LAK ΔSCF on r²SCAN geometries run on amorphous indium-zinc oxide (1:2 In:Zn), O atom (neighbours Zn at 1.98 Å (which has 4 O), Zn at 2.00 Å (5 O), In at 2.21 Å (6 O), In at 2.36 Å (6 O)), defect-free, quenched sample 7 (remark: not checked against measurements; a learned potential made the glass) finished: ΔE_B(O 1s) with respect to the pristine-film O average = -0.04 eV
PBEsol ΔSCF on r²SCAN+rVV10 geometries run on fluorinated monoclinic HfO2(001), with 7.6 bridging F per nm², O atom (bonded to H and C; donating an H bond to O) of intact adsorbed acetylacetone (enol), coverage 0.95 per nm² (remark: not checked against measurements; one of several forms of this termination; the surface is metastable, as it has a lower form) finished: ΔE_B(O 1s) relative to O bonded to H and C in the free Hacac molecule = 0.83 eV
LAK ΔSCF on r²SCAN geometries run on amorphous mixed oxide of indium, gallium and zinc in the atomic proportions 3:2:1, O atom (of a hydroxyl; neighbours Ga at 2.04 Å (which has 5 O), In at 2.22 Å (6 O), In at 2.41 Å (6 O); H at 0.972 Å; 0.97 Å from the defect) at interstitial H (charge +1; as a hydroxyl; nearest metals Ga at 2.5 Å, In at 2.6 Å, In at 2.8 Å, In at 3.1 Å and In at 3.3 Å) (remark: a learned potential made the glass; without the cell's charged background, about 0.2 eV higher per unit of positive charge) finished: ΔE_B(O 1s) with respect to the pristine-film O average = 1.95 eV
HSE06 ΔSCF on r²SCAN geometries run on amorphous mixed oxide of indium, gallium and zinc in the atomic proportions 3:1:2, O atom (of those within 4 Å) whose 1s level changes most at an O vacancy (charge 0) (remark: not checked against measurements; a learned potential made the glass; some sites may ionize in a larger cell; some sites include a lasting rearrangement of the glass) finished: avg. ΔBE(O 1s) (24 sites, vs. mean O BE of the defect-free film) = 0.01 eV, O 1s chemical shift with respect to the average O 1s binding energy in the defect-free film, lowest of 24 sites = -0.56 eV, shift in O 1s core-electron binding energy (ΔCEBE) from the O average of the film without defects, maximum of 24 sites = 0.74 eV, 1-sigma scatter of the oxygen 1s core-electron binding energy shift (ΔCEBE) across 24 sites = 0.38 eV, O 1s XPS binding energy shift from the oxygen average of the defect-free film, mean of the 5 sites coordinated to 3 In and 1 Zn = -0.29 eV, O 1s BE shift vs. the defect-free film's O mean (average of the 5 sites with 1 In, 1 Ga, and 2 Zn nearest neighbors) = 0.20 eV
r²SCAN ΔSCF run on amorphous indium-zinc oxide (1:3 In:Zn), O atom (neighbours Zn at 1.91 Å (which has 3 O), Zn at 1.98 Å (4 O), Zn at 2.10 Å (4 O), In at 2.36 Å (5 O); 2.61 Å from the defect) at an O vacancy (charge 0; the missing O was bonded to 2 In and 2 Zn; nearest metals Zn at 1.8 Å, In at 2.2 Å, In at 2.2 Å, Zn at 2.4 Å and Zn at 3.1 Å) (remark: not checked against measurements; a learned potential made the glass; it may ionize in a larger cell) finished: ΔE_B(O 1s) with respect to the pristine-film O average = 0.39 eV
r²SCAN ΔSCF run on amorphous gallium-zinc oxide (1:5 Ga:Zn), O atom (neighbours Ga at 1.88 Å (which has 4 O), Zn at 1.93 Å (4 O), Zn at 2.09 Å (4 O), Zn at 2.10 Å (4 O); 1.54 Å from the defect) at an O vacancy (charge +2; the missing O was bonded to 1 Ga and 3 Zn; nearest metals Zn at 1.8 Å, Zn at 2.1 Å, Zn at 2.3 Å, Ga at 2.5 Å and Zn at 3.2 Å) (remark: not checked against measurements; a learned potential made the glass; without the cell's charged background, about 0.2 eV higher per unit of positive charge) finished: ΔE_B(O 1s) with respect to the pristine-film O average = 0.62 eV
HSE06 ΔSCF on r²SCAN+rVV10 geometries run on NH2-functionalized α-cristobalite SiO2(101) (4.9 groups/nm²), O atom (bonded to N of the surface) of reacted O3 (split into H2NO (with NH2 from the slab, with no bond to the surface) and O2 (on Si)), coverage 0.61 per nm² (remark: not checked against measurements; one of several forms of this termination; the surface is metastable, as it has a lower form; other products may be lower; less sure, as electrons probably drifted into a level that the hole pulls down) finished: O 1s core-level shift with respect to O bound to another O in gaseous O3 = -3.75 eV